DFT results

crystal  space group  theory  remark  volume per atom [Å³ per atom]
Heusler GaMnCo₂  -  PBEsol  -  11
Ir₂TbGe₂  P4/nmm, No. 129  PET-OMat-S (machine-learned potential)  -  18
AlBiO₃  Pnma, No. 62  PBEsol  -  11
YCu2O4  I41/a  SevenNet-l3i5 (machine-learned potential)  -  11
MgFr₂S₂  Ibam, No. 72  MS-PBEl  -  37
Mo3Ir  Pm-3n  PET-OMat-S (machine-learned potential)  -  15
VPt3S4Se4  Pm  HSE06+D3  -  20
V2RhPt3  Pmm2  r2SCAN+SOC  -  14
Sn₄C₂AsSe  Amm2, No. 38  SevenNet-0 (machine-learned potential)  -  20
Nb₅TiGe₃  R3, No. 146  PET-OMat-S (machine-learned potential)  -  18
Al₄PtCa  Cmcm, No. 63  PBEsol  -  18
KClF2  R-3m  r2SCAN  -  23
Pt₃Mo  P6₃/mmc, No. 194  PBEsol  -  15
Sn₃CaGeO₉  C2, No. 5  PBEsol  -  14
ordered Ba₂HgAs₀.₅P₁.₅  P1, No. 1  SevenNet-0 (machine-learned potential)  doubtful: it relaxed to a cell whose proportions differ from the given one's by over 8%  33
ordered KSn₂Se₀.₅S₃.₅  P1, No. 1  PET-MAD-S 1.6 (machine-learned potential)  -  30